Crystal & Symmetry & Case & Functional & Remark & Result \\
\hline
carbon interstitial near the heterointerface of an amorphous HfO2 film on amorphous InGaZn4O7 & - & 0.4 Å into the amorphous HfO2 from interface 2, bonded to 3 O at charge +4, bonded to 2 O + 1 Zn at charge +2 & hybrid DFT (HSE06) & one site in one model; this method missed its lab check & isotropic hyperfine constant a_iso for C-13 on the atom carrying the most spin, charge state +3 446.1 MHz \\
gas-phase dissociative ionization e⁻ + Nb(SiMe3)Cl4 → NbCl4⁺ + SiMe3 + 2 e⁻ & - & - & PBE0-D3(BJ)//ωB97X-D3(BJ) & not checked against measurements & thermochemical onset at 0 K 9.34 eV \\
the second transition state in the aqueous cleavage of the Si-H bond of Si(CH3)3-H (a cluster model of hydrogen-rich SiC or SiCO) by F⁻ & - & 3 further explicit waters, etchant at 1 mol/L, associative path; at this point: Si-H breaks & ωB97M-V/SMD//B3LYP-D4 & - & Si-H Wiberg bond order (bond to the leaving group) 0.14; intrinsic atomic orbital partial charge on the central silicon atom 1.57 e; q_IAO(leaving H) -0.51 e \\
orthorhombic Ni2 Si1 & Pnma & P on Si's site near Si on Ni's site, replacing one 4c Ni atom whose nearest neighbor is Si at 2.29 Å & r2SCAN + defect scattering theory & not checked against measurements; another form has nearly the same energy & Δρ0,avg/c in the dilute limit 25.5 μΩ cm per at.%; specific residual resistivity along the a axis (dilute limit) 21.8 μΩ cm per at.%; dρ_0,b/dc (c → 0) 25.3 μΩ cm per at.%; out-of-plane (c-axis) residual resistivity per at.%, dilute limit 29.3 μΩ cm per at.% \\
orthorhombic Si2 Zr1 & Cmcm & isolated 1.91 nm thick (110) slab, 32 atomic layers, both faces Si-terminated and cut 0.37 Å above the next Si layer & DFT (r2SCAN) & not checked against measurements & excess energy with respect to bulk at 0 K with diamond-cubic silicon as the reference for surplus atoms 0.186 eV atom⁻¹; excess energy normalized by nominal surface area (T = 0 K, extra atoms referred to diamond-phase Si) 1.70 J/m² \\
chlorine incorporated in place of oxygen in an amorphous oxide of In, Ga and Zn in the atomic ratio 3:2:1 & - & at an O site originally bonded to Ga at 1.82 Å, Zn at 1.88 Å, In at 2.14 Å & hybrid DFT (HSE06) & a learned potential made the glass; not checked against measurements; one site in one model & Fermi level, counted upwards from the conduction band minimum, at which the ion takes two electrons and parts into a neutral O vacancy and a distant ion (charge +1) 0.49 eV \\
bare θ-TaN(0001), ending in Ta & - & Cl atom (bonded to 3 Ta of the surface; one of 2 alike) of reacted HfCl4 (split into Cl2Hf (on Ta) and 2 × Cl (on Ta)), coverage 1.12 per nm² & r2SCAN ΔSCF on r2SCAN+rVV10 geometries & not checked against measurements; the surface is metastable, as it has a lower form; other products may be lower & BE(Cl 2p3/2) + Φ(adsorbate-free surface) − BE(Cl 2p3/2, Cl bonded to Hf in HfCl4 gas) -0.74 eV; Cl 2p3/2 BE shift, initial-state part (adsorbate-free surface WF added, reference: Cl bonded to Hf in gas-phase HfCl4) 2.15 eV; electronic relaxation part of the work-function-corrected chlorine 2p3/2 XPS shift vs. Cl attached to Hf in HfCl4 vapour (Φ of the adsorbate-free surface added) -2.89 eV \\
Si3H8 adsorbed on the CH3O-precovered Si-terminated NbSi2(10-12) surface (7.8 CH3O/nm²) & - & 1.53 nm² cell & rev-vdW-DF2 & the surface itself rearranges; an adsorbed state may be short-lived; it may split as it lands & length of the longest Si-H bond within the adsorbed species 1.50 Å; internal Si-Si bond length of the adsorbate 2.35 Å \\
CH2OH on CH3/Ru(0001) at a precoverage of 5.9 CH3/nm² & - & 1.02 nm² cell & r2SCAN+rVV10//rev-vdW-DF2 & the same calculation in rev-vdW-DF2 missed its lab check on clean surfaces & ΔEf (vs. CH4(g), H2O(g), H2(g)) 1.01 eV; coverage-induced change in adsorption energy from the clean surface (positive if weaker) 0.27 eV \\
zinc-blende GaP & F-43m & Mn on Ga's site, net spin 4 μB at charge 0 and 5 μB at charge -1 & DD-r2SCAN & such barriers missed their lab check, and real ones can be far lower & non-radiative hole-capture barrier by Marcus theory, starting from charge state -1 0.20 eV \\
vapor-phase ligand metathesis of WH2(O)Cl2 with SiH4 giving WH3(O)Cl and SiH3Cl & - & - & transition-state theory with Eckart tunneling on ωB97M-V//ωB97X-D3(BJ) (ωB97X-V for some structures) & not checked against measurements & log10(k∞/k_coll) at 100 °C -14.9; log10(k∞/k_coll) at 200 °C -12.7; log10(k∞/k_coll) at 300 °C -11.2; log10(k∞/k_coll) at 400 °C -10.2 \\
bare GaAs(110) & - & S atom (in SH; bonded to H, and to Ga of the surface) of the adsorbed product of the step H2S → SH* + H* (H2S dissociates at a bond to H), coverage 0.74 per nm² & r2SCAN ΔSCF on r2SCAN+rVV10 geometries & its lab check passed, but had no case like this; the product may have lower forms & S 2p3/2 core ionization energy (relative to the vacuum level of the surface with no adsorbate, calibrated using one experimental peak) 166.32 eV \\
zinc-blende BN & - & defect pair of a substitutional Be impurity at the B site and a N monovacancy (Be_B–V_N), charge +1, spin 1/2, about C3v symmetry, nucleus: B with 3 N at 1.49 Å, with the most spin, mean of 3 alike & hybrid DFT (HSE06) & - & ¹¹B nuclear quadrupole coupling eQV_zz/h 3.48 MHz; EFG asymmetry parameter η 0.03; N↑ − N↓ in the atom's Voronoi cell 0.197 electrons; s-orbital spin population in the atom's PAW sphere 0.006 electrons; p-orbital spin population in the atom's PAW sphere 0.075 electrons \\
H-terminated Ge(111) (one H per surface Ge atom) & - & etch step (*Ge)GeHF2 → *GeF + GeHF(g) (GeHF leaving), 1.25 nm² cell & HSE06-D3(BJ)//r2SCAN+rVV10 & its k-points omit Γ, so the gap may be too wide; the saddle covers only part of the step & calculated E_gap (thin slab, incl. surface states, TS) 1.69 eV \\
the gas-phase ligand exchange Ru(CH2CHCH2)2(cod) + AlCl3 → Ru(CH2CHCH2)(cod)Cl + Al(CH2CHCH2)Cl2 & - & cod: 1,5-cyclooctadiene & transition-state theory with Eckart tunneling on PBE0-D3(BJ)//ωB97X-D3(BJ) & not checked against measurements; in ωB97M-V at 300 °C it's limited by the products' separation, so only an upper bound & log10 rate constant (cm3 molecule-1 s-1, 100 °C, high-P limit) -23.0; log10 rate constant (cm3 molecule-1 s-1, 200 °C, high-P limit) -19.5; log10 rate constant (cm3 molecule-1 s-1, 300 °C, high-P limit) -17.3; log10 rate constant (cm3 molecule-1 s-1, 400 °C, high-P limit) -16.0 \\
single Pt adatom at an A step (with a square microfacet) of Au(111) & - & - & transition-state theory on PBEsol with r2SCAN+rVV10's prefactor & the same calculation in r2SCAN+rVV10 missed its lab check on barriers & k_hop,down per path (T = 25 °C) 3.0 s⁻¹; k_hop,down per path (T = 100 °C) 720 s⁻¹; k_hop,down per path (T = 250 °C) 360000 s⁻¹; k_hop,down per path (T = 400 °C) 1.2e+07 s⁻¹ \\